Computed values

AlCu2BO4 (space group I-4)
functional: TASK
calculated difference between the minimum direct gap and the fundamental gap with the TASK functional: 0.11 eV

CdAg2SiTe3Se (space group Cm)
functional: TASK
calculated difference between the minimum direct gap and the fundamental gap with the TASK functional: 0.00 eV

SrGeTeO6 (space group P312)
functional: TASK
calculated difference between the minimum direct gap and the fundamental gap with the TASK functional: 0.19 eV

AlScCO (space group R-3m)
functional: TASK
calculated difference between the minimum direct gap and the fundamental gap with the TASK functional: 0.78 eV

Ga2AlN3 (space group Cmc21)
functional: TASK
calculated difference between the minimum direct gap and the fundamental gap with the TASK functional: 0.00 eV

MgGa2SiN4 (space group I-42m)
functional: TASK
calculated difference between the minimum direct gap and the fundamental gap with the TASK functional: 0.20 eV

Sn2Ni2NbSc (space group R3m)
functional: TASK
calculated difference between the minimum direct gap and the fundamental gap with the TASK functional: 0.58 eV

lithium tetrachloroaluminate (LiAlCl4) (space group P-42c)
functional: TASK
calculated difference between the minimum direct gap and the fundamental gap with the TASK functional: 0.25 eV

YWB4 (space group Pbam)
functional: TASK
calculated difference between the minimum direct gap and the fundamental gap with the TASK functional: 0.12 eV

LaGeBO5 (space group P31)
functional: TASK
calculated difference between the minimum direct gap and the fundamental gap with the TASK functional: 0.02 eV

Ba2CaUO6 (space group P21/c)
functional: TASK
calculated difference between the minimum direct gap and the fundamental gap with the TASK functional: 0.00 eV

HfCs2O3 (space group Cmcm)
functional: TASK
calculated difference between the minimum direct gap and the fundamental gap with the TASK functional: 0.00 eV

Zn4CdS5 (space group I-4)
functional: TASK
calculated difference between the minimum direct gap and the fundamental gap with the TASK functional: 0.00 eV

GaN5O14 (space group C2)
functional: TASK
calculated difference between the minimum direct gap and the fundamental gap with the TASK functional: 0.00 eV

CdBeGe2P4 (space group I-4)
functional: TASK
calculated difference between the minimum direct gap and the fundamental gap with the TASK functional: 0.31 eV

double perovskite CaBa2TeO6
functional: TASK
calculated difference between the minimum direct gap and the fundamental gap with the TASK functional: 0.00 eV

Ba2Sr2As2O (space group I4/mmm)
functional: TASK
calculated difference between the minimum direct gap and the fundamental gap with the TASK functional: 0.00 eV

delafossite-type CuNdO2
functional: TASK
remark: 4f levels left out
calculated difference between the minimum direct gap and the fundamental gap with the TASK functional: 0.08 eV

MgAg2SiTe4 (space group I-42m)
functional: TASK
calculated difference between the minimum direct gap and the fundamental gap with the TASK functional: 0.00 eV

VMg2N3 (space group Cmc21)
functional: TASK
calculated difference between the minimum direct gap and the fundamental gap with the TASK functional: 0.32 eV

WHfLi2O6 (space group Pc)
functional: TASK
calculated difference between the minimum direct gap and the fundamental gap with the TASK functional: 0.05 eV

CdBeSi2N4 (space group I-4)
functional: TASK
calculated difference between the minimum direct gap and the fundamental gap with the TASK functional: 0.50 eV

Ga2Sr3O6 (space group P1)
functional: TASK
calculated difference between the minimum direct gap and the fundamental gap with the TASK functional: 0.00 eV

ZrLa2O5 (space group Pnma)
functional: TASK
calculated difference between the minimum direct gap and the fundamental gap with the TASK functional: 0.00 eV

monoclinic samarium niobate
functional: TASK
remark: 4f levels left out
calculated difference between the minimum direct gap and the fundamental gap with the TASK functional: 0.14 eV

Al2Cu2Se3S (space group C2)
functional: TASK
calculated difference between the minimum direct gap and the fundamental gap with the TASK functional: 0.00 eV

GaLuO3 (space group P63cm)
functional: TASK
calculated difference between the minimum direct gap and the fundamental gap with the TASK functional: 0.00 eV

germanium monoxide (GeO) (space group P212121)
functional: TASK
calculated difference between the minimum direct gap and the fundamental gap with the TASK functional: 0.02 eV

beta-silicon triboride
functional: TASK
calculated difference between the minimum direct gap and the fundamental gap with the TASK functional: 0.04 eV